DFT results

Within HSE, La4Zn2Ga (space group R-3m) (remark: without LO-TO splitting) is found to have a top zone-centre optical mode of 127 cm⁻¹.
Within MACE-MPA-0 (machine-learned potential), MoTlO4 (space group Cmmm) (remark: without LO-TO splitting) is found to have a top zone-centre optical mode of 721 cm⁻¹.
Al4MnCu (space group P4/mmm) was studied in LDA, where its density of states N(E) averaged over approximately EF ± 0.2 eV equals 0.272 states/eV per atom.
Within WC, Pt3S3TeSe2 (space group Cm) is found to have a theoretical electronic band gap of 0.00 eV.
AgH4C2N3Se2 (space group P21/c) (on the lattice of AgH4C2N3S2) was studied in r2SCAN+D3(BJ), where its theoretical electronic band gap equals 2.46 eV.
Within LDA, D019 MoCo3 (space group P63/mmc) (+0.5% biaxial strain in the (0001) plane) is found to have a theoretical electronic band gap of 0.00 eV.
Within HSE, UIr3 (space group Pm-3m) is found to have a C44 of 157.8 GPa, a ν_VRH of 0.290, a polycrystalline P-wave velocity of 4.954 km s⁻¹, an aggregate shear-wave velocity VS of 2.695 km s⁻¹ and a Debye temperature ΘD from the average sound velocity of 355.3 K. As measured, it has a Debye temperature of 293 K (AuCu3 type, polycrystal, calorimetric, low-temperature specific heat).
Re7Fe (space group Fm-3m) was studied in r²SCAN, where its theoretical electronic band gap equals 0.00 eV.
Within r²SCAN, ScMnTiSi2 (space group C2/m) is found to have a mean atomic volume of 15.3 Å3/atom.
Nb2GeSTe (space group P3m1) was studied in HSE06+D3(BJ) (remark: doubtful: it includes the strain energy of another functional's geometry), where its formation energy from the elements equals -0.53 eV/atom.
SrAg2GeS3Se (space group P2) was studied in r²SCAN, where its electron effective mass m* equals 0.27 m₀.
Within GGA-PBEsol, TiPtPb (space group F-43m) is found to have a GH of 46.39 GPa, a Young's modulus E in the Hill approximation of 125.0 GPa, a C11 of 189.2 GPa, a C12 of 110.2 GPa and a C44 of 51.65 GPa.